Calculated properties

compound  system  theory  remark  result
β-Si3N4(0001) with 6.0 NH2 and 6.0 NH per nm²  etch step (*N)2(*NH)SiH + HF(g) → (*N)2(*NH)SiF + H2(g) (HF replacing H), 1.50 nm² cell  rev-vdW-DF2//r2SCAN+rVV10  not checked against measurements  initial-state adsorption energy Ead (negative for binding) -0.77 eV
SiO2(101) (α-cristobalite) with 4.9 F nm⁻²  ligand transfer F* + SiF2Cl2 → Cl* + SiF3Cl, which hands Cl to a top Si atom (originally bonded to 3 O and 1 F), 1.63 nm² surface cell  ωB97M-V//r2SCAN+rVV10 with a CCSD(T) cluster correction  not checked against measurements  binding energy of the reactant on the surface before reaction (negative if bound) -0.35 eV; ΔE_rxn (separated reactants → separated products) -0.04 eV; energy of the adsorbed products relative to the separated reactants, before desorption -0.23 eV; ΔE_des of the gaseous product 0.19 eV
otherwise H-covered Si(001)-2×1, with its top three layers of Ge  reaction B2H6(g) → BH3* + BH3(g) (dissociative adsorption) at the two atoms of one dimer (bare Ge and bare Ge), 2.36 nm² surface cell  HSE06-D3(BJ)//r2SCAN+rVV10  not checked against measurements  pre-reaction adsorption energy, negative when bound -0.41 eV; ΔE_rxn from the separated reactants to the separated products 1.04 eV; ΔE_rxn from the separated reactants to the separated products, at the most favourable site found 0.68 eV
hydroxylated (0001) surface of hexagonal La2O3 with 10.0 OH groups per nm²  reaction O-H* + La(iPrCp)3 → O-La(iPrCp)2* + iPrCpH (first ligand exchange), 1.20 nm² surface cell  r2SCAN+rVV10  not checked against measurements  pre-reaction adsorption energy, negative when bound -2.22 eV; ΔE_rxn from the separated reactants to the separated products -0.98 eV; ΔE_rxn from the separated reactants to the separated products, at the most favourable site found -1.30 eV; E(adsorbed products) − E(separated reactants), before desorption -1.71 eV; energy of desorption of the gaseous product 0.73 eV
Ge(100)-(2×1), with one I on each dimer atom  etch step (*Ge)2(*GeI)GeI + HF(g) → (*Ge)2(*GeI)GeF + HI(g) (HF replacing I), 1.28 nm² cell  HSE06-D3(BJ)//r2SCAN+rVV10 with a ωB97M-V cluster correction  not checked against measurements  binding energy of the reactant on the surface before reaction (negative if bound) -0.18 eV; ΔE_rxn (separated reactants → separated products) 0.66 eV; energy of the adsorbed products relative to the separated reactants, before desorption 0.28 eV; ΔE_des of the gaseous product 0.38 eV
Si(001)-(2×1):H surface with SB steps of the rebonded type, bare only at the reaction site  reaction SnH4(g) → SnH3* + H* (dissociative adsorption) at the two atoms of the upper terrace's last dimer (bare Si and bare Si), 4.73 nm² surface cell  HSE06-D3(BJ)//r2SCAN+rVV10 with a CCSD(T) cluster correction  not checked against measurements  pre-reaction adsorption energy, negative when bound -0.29 eV; reaction energy with the separated reactants as the zero of energy, to the product -2.55 eV
AlN (10-10) surface, otherwise clean  reaction H2(g) + C2H5* → H* + C2H6(g) (exchange with a surface group; the molecule's H atom bonds to the surface group's C atom, and the rest of the molecule stays on the surface) at a surface Al atom, H on an adjacent N, 1.23 nm² surface cell  rev-vdW-DF2//r2SCAN+rVV10  not checked against measurements  pre-reaction adsorption energy, negative when bound -0.22 eV; ΔE_rxn from the separated reactants to the separated products -0.11 eV; E(adsorbed products) − E(separated reactants), before desorption -0.51 eV; energy of desorption of the gaseous product 0.40 eV
clean MgO(100) surface  ligand transfer O* + Htfac → O-H* + tfac* (tfac = trifluoroacetylacetonate), which hands tfac to a top Mg atom (originally bonded to 5 O), 1.41 nm² surface cell  RPBE//r2SCAN+rVV10  not checked against measurements  binding energy of the reactant on the surface before reaction (negative if bound) 0.32 eV; reaction energy with the separated reactants as the zero of energy -0.06 eV
H-precovered InN(0001)  reaction H2O(g) + H* → OH* + H2(g) (exchange with a surface group; the molecule's H atom bonds to the surface group's H atom, and the rest of the molecule stays on the surface) at a surface In atom, three-quarters of the surface atoms H-terminated, A = 1.30 nm² per cell  r2SCAN+rVV10  not checked against measurements  pre-reaction adsorption energy, negative when bound -1.17 eV; ΔE_rxn from the separated reactants to the separated products -0.66 eV; E(adsorbed products) − E(separated reactants), before desorption -0.75 eV; energy of desorption of the gaseous product 0.09 eV
clean (10-10) surface of ruthenium  etch step SF6(g) → 2 F (each on 2 Ru) + SF4 (on 1 Ru), where the SF4 is held only through its F, with no bond from its S to the surface (SF6 breaking its S-F bond), 0.92 nm² surface cell  r2SCAN+rVV10  not checked against measurements; its electronic state is in doubt; r2SCAN+rVV10's magnetism here may be an artefact  binding energy of the reactant on the surface before reaction (negative if bound) -0.34 eV
anatase TiO2(101) without adsorbates  reaction TiCl4 → TiCl3* + Cl* (dissociative adsorption), 1.16 nm² supercell  RPBE//r2SCAN+rVV10  not checked against measurements  reactant Ead (negative for exothermic adsorption) 0.56 eV; E_rxn of the product vs. separated reactants 0.12 eV
monoclinic-phase ZrO2(-111) after fluorination, 18.0 F·nm⁻²  etch step HCl(g) → Cl (on 1 Zr) + H (on 1 O), with the surface's Zr-F, Zr-F and Zr-F formed, and F-Zr, Zr-F and Zr-F parted (HCl splitting its H-Cl bond, starting over Zr and O), 1.33 nm² surface cell  r2SCAN+rVV10  not checked against measurements; the surface is metastable, as it has a lower form  initial-state adsorption energy Ead (negative for binding) -0.39 eV; product energy minus the sum of the isolated reactant energies 0.49 eV